Simulation summary

gaseous ZnI2⁻, doublet, anion of: zinc diiodide; ωB97X-D3(BJ); Zn(center)–I(ligand) distance: 2.614 Å; bond angle ∠(I–Zn–I): 118 °
saddle point for the gas-phase MoO₂I₂ + Zn(C₂H₅)₂ → MoO₂(C₂H₅)I + Zn(C₂H₅)I ligand-exchange reaction, on the S = 0 spin surface; ωB97X-D3(BJ); Zn···I separation in the nascent bond: 3.10 Å; Mayer's bond order for the nascent zinc-iodine bond: 0.08
the gas-phase protolysis ZnCl2 + HI → ZnClI + HCl; ωB97X-D3(BJ); d(Zn–I) of the new bond in the first product: 2.39 Å; first-product Mayer bond order for the newly created Zn–I bond: 1.20; Hirshfeld partial charge on the Zn atom of the first product: 0.49 e; d(H–Cl) of the new bond in the second product: 1.28 Å; H-Cl Mayer BO (bond formed, product 2): 0.99